Compound  Case  Theory  Effective coordination number around Sr  Average length of bonds to Sr [Å]  Effective coordination number around Zr  Average length of bonds to Zr [Å]  Effective coordination number around O  Average length of bonds to O [Å]
Sr:ZrO2 in the antipolar Pbca phase, 6.25 cation% Sr, with compensating V_O on 3.12% of O sites  clamped to the polar phase's (001) plane at 0% biaxial strain, in its own lowest orientation, one quasi-random Zr30Sr2O62 cell  r²SCAN+rVV10  7.1  2.523  6.6  2.143  3.3  2.145